DFT results

Q: What does PBEsol give for a thin film exposing the (11-20) face of Ba6Pd2Zn (≈8-Å-thick layer with the outermost Ba substituted by Sr, indices in the ordered crystal's lattice basis)?
A: The mean nearest-neighbor separation is 2.992 Å, the separation of the outermost nuclei along the surface normal is 5.837 Å and the separation between a replacement atom and the closest atom in the rest of the thin film is 2.912 Å.

Task: estimate the HSE06 result for a HfTiSi2O8(001) slab (space group Immm, No. 71) (9.6 Å thick film).
Answer: mean nearest-neighbor separation 1.819 Å, slab thickness between the outermost nuclei 8.846 Å and shortest interatomic contact 1.712 Å

Q: What does r2SCAN give for a W2RuNi2Si4(11-20) slab (space group P3m1, No. 156) (3.9 Å thick film)?
A: The mean nearest-neighbor separation is 2.314 Å, the slab thickness between the outermost nuclei is 2.247 Å and the shortest interatomic contact is 2.208 Å.

Task: estimate the r2SCAN result for the (110) surface of Rh5Zn4Si (space group P4/mmm) (8.3 Å film).
Answer: mean nearest-neighbor separation 2.513 Å, slab thickness between the outermost nuclei 6.433 Å and shortest interatomic contact 2.394 Å

Task: estimate the r2SCAN result for a SrCa3Ge2(110) slab (space group Pmc2_1, No. 26) (12.8 Å thick film).
Answer: mean nearest-neighbor separation 3.029 Å, slab thickness between the outermost nuclei 11.88 Å and shortest interatomic contact 2.947 Å

Q: What does HSE06 give for a bismuth orthoniobate(010) slab (space group C2/c, No. 15) (5.6 Å thick film)?
A: The mean nearest-neighbor separation is 1.905 Å, the slab thickness between the outermost nuclei is 4.777 Å and the shortest interatomic contact is 1.774 Å.

Task: estimate the r2SCAN result for the (100) surface of CdSn2Te3 (space group I4/mmm) (6.6 Å film).
Answer: mean nearest-neighbor separation 3.007 Å, slab thickness between the outermost nuclei 4.431 Å and shortest interatomic contact 2.929 Å

Task: estimate the r2SCAN result for a La3Ni2N3P2(100) slab (space group I4/mmm, No. 139) (5.7 Å thick film).
Answer: mean nearest-neighbor separation 2.089 Å, slab thickness between the outermost nuclei 3.839 Å and shortest interatomic contact 1.672 Å

Q: What does r2SCAN give for the (11-20) surface of LaAu4AgGa2 (space group R-3m) (11.1 Å film)?
A: The mean nearest-neighbor separation is 2.713 Å, the slab thickness between the outermost nuclei is 8.963 Å and the shortest interatomic contact is 2.583 Å.

Task: estimate the r2SCAN result for the (100) surface of YPt5Al2 (space group I4/mmm) (4.1 Å film).
Answer: mean nearest-neighbor separation 2.577 Å, slab thickness between the outermost nuclei 2.396 Å and shortest interatomic contact 2.519 Å

Q: What does r2SCAN give for a Zr3Au3Cu2(10-10) slab (space group P-62m, No. 189) (11.9 Å thick film)?
A: The mean nearest-neighbor separation is 2.631 Å, the slab thickness between the outermost nuclei is 10.38 Å and the shortest interatomic contact is 2.528 Å.

Task: estimate the r2SCAN result for a PdAuSn6Sb2(100) slab (space group C2, No. 5) (11.6 Å thick film).
Answer: mean nearest-neighbor separation 2.812 Å, slab thickness between the outermost nuclei 9.147 Å and shortest interatomic contact 2.720 Å

Q: What does r2SCAN give for a BaPd8P2(001) slab (space group C2/m, No. 12) (15.0 Å thick film)?
A: The mean nearest-neighbor separation is 2.401 Å, the slab thickness between the outermost nuclei is 13.18 Å and the shortest interatomic contact is 2.226 Å.

Q: What does r2SCAN give for a Cs2TlSb(100) slab (space group Imm2, No. 44) (13.8 Å thick film)?
A: The mean nearest-neighbor separation is 3.357 Å, the slab thickness between the outermost nuclei is 15.16 Å and the shortest interatomic contact is 2.803 Å.

Q: What does r2SCAN give for a TaPt(110) slab (space group P4/nmm, No. 129) (9.4 Å thick film)?
A: The mean nearest-neighbor separation is 2.617 Å, the slab thickness between the outermost nuclei is 7.115 Å and the shortest interatomic contact is 2.597 Å.

Task: estimate the r2SCAN result for a Sr5Ga2(001) slab (space group C2/c, No. 15) (8.1 Å thick film).
Answer: mean nearest-neighbor separation 3.200 Å, slab thickness between the outermost nuclei 6.773 Å and shortest interatomic contact 3.048 Å

Q: What does r2SCAN give for a SrPdSb(11-20) slab (space group P-6m2, No. 187) (11.3 Å thick film)?
A: The mean nearest-neighbor separation is 2.829 Å, the slab thickness between the outermost nuclei is 9.457 Å and the shortest interatomic contact is 2.559 Å.

Q: What does HSE06 give for the (100) surface of IrSbS (space group Pca21) (6.0 Å film)?
A: The mean nearest-neighbor separation is 2.377 Å, the slab thickness between the outermost nuclei is 4.521 Å and the shortest interatomic contact is 2.289 Å.

Q: What does r2SCAN give for a V2CoNiSi2(11-20) slab (space group R-3m, No. 166) (3.8 Å thick film) (remark: doubtful)?
A: The mean nearest-neighbor separation is 2.277 Å, the slab thickness between the outermost nuclei is 2.253 Å and the shortest interatomic contact is 2.254 Å.

Q: What does r2SCAN give for a ScHfIr2(100) slab (space group I4/mmm, No. 139) (8.8 Å thick film)?
A: The mean nearest-neighbor separation is 2.739 Å, the slab thickness between the outermost nuclei is 7.107 Å and the shortest interatomic contact is 2.653 Å.

Task: estimate the r2SCAN result for a HfZrTi2N4(110) slab (space group P4mm, No. 99) (4.4 Å thick film).
Answer: mean nearest-neighbor separation 2.093 Å, slab thickness between the outermost nuclei 2.365 Å and shortest interatomic contact 2.012 Å

Q: What does r2SCAN give for a CoPt2Al4(10-11) slab (space group R-3m, No. 166) (10.7 Å thick film)?
A: The mean nearest-neighbor separation is 2.470 Å, the slab thickness between the outermost nuclei is 9.442 Å and the shortest interatomic contact is 2.413 Å.

Task: estimate the r2SCAN result for the (101) surface of W4Rh5Zn (space group P4/mmm) (8.2 Å film).
Answer: mean nearest-neighbor separation 2.603 Å, slab thickness between the outermost nuclei 7.468 Å and shortest interatomic contact 2.522 Å

Task: estimate the HSE06 result for an Al2PSb(110) slab (space group I-42d, No. 122) (10.3 Å thick film).
Answer: mean nearest-neighbor separation 2.425 Å, slab thickness between the outermost nuclei 8.830 Å and shortest interatomic contact 2.306 Å

Q: What does r2SCAN give for a Ti4Ga5Sn(110) slab (space group P4/m, No. 83) (4.5 Å thick film)?
A: The mean nearest-neighbor separation is 2.642 Å, the slab thickness between the outermost nuclei is 3.315 Å and the shortest interatomic contact is 2.590 Å.

Task: estimate the r2SCAN result for an In2Ga3AsSb4(010) slab (space group Imm2, No. 44) (4.4 Å thick film).
Answer: mean nearest-neighbor separation 2.614 Å, slab thickness between the outermost nuclei 3.487 Å and shortest interatomic contact 2.543 Å

Q: What does HSE06 give for a NaMg2AlS4(100) slab (space group I-42m, No. 121) (12.0 Å thick film)?
A: The mean nearest-neighbor separation is 2.351 Å, the slab thickness between the outermost nuclei is 11.62 Å and the shortest interatomic contact is 2.194 Å.

Task: estimate the HSE06+D3 result for an ultrathin sheet of In2TeS (space group R3m, No. 160) (2L).
Answer: mean nearest-neighbor separation 2.684 Å, separation of the outermost nuclei along the surface normal 13.94 Å and average layer spacing d_avg 8.658 Å

Task: estimate the r2SCAN result for a TiAl2(100) slab (space group Pmmn, No. 59) (6.2 Å thick film).
Answer: mean nearest-neighbor separation 2.720 Å, slab thickness between the outermost nuclei 4.448 Å and shortest interatomic contact 2.686 Å

Task: estimate the r2SCAN result for a WMo2Ge6(100) slab (space group Fmmm, No. 69) (9.3 Å thick film).
Answer: mean nearest-neighbor separation 2.584 Å, slab thickness between the outermost nuclei 7.211 Å and shortest interatomic contact 2.555 Å

Task: estimate the r2SCAN result for a LiYbCu2P2(10-10) slab (space group P-3m1, No. 164) (3.4 Å thick film).
Answer: mean nearest-neighbor separation 2.340 Å, slab thickness between the outermost nuclei 2.215 Å and shortest interatomic contact 2.225 Å

Task: estimate the r2SCAN result for an Ag3Cu2Al3(11-20) slab (space group P3m1, No. 156) (4.3 Å thick film).
Answer: mean nearest-neighbor separation 2.553 Å, slab thickness between the outermost nuclei 2.931 Å and shortest interatomic contact 2.302 Å